Simulation summary

r2SCAN+rVV10 gives Y3Sn7 [Cmmm] a V/N of 25.7 Å³ per atom.
PET-OMat-S (machine-learned potential) predicts that MgAgCl3 [P-31m] (remark: without LO-TO splitting) has an ω_max(Γ) of 291 cm-1.
TM gives Cd2SSe [Pm] a calculated maximum bandgap in the neighbourhood of the Fermi energy of 0.841 eV and a calculated electronic gap between occupied and empty levels of 0.841 eV.
r2SCAN+D3(BJ) gives a sheet of NbTeI3 [P2/c] (2 layers) a cleavage energy Ecl of 0.27 J/m2.